Mn2SnSe4 in P2/m was studied in r²SCAN, where its volume equals 23 Å³/atom.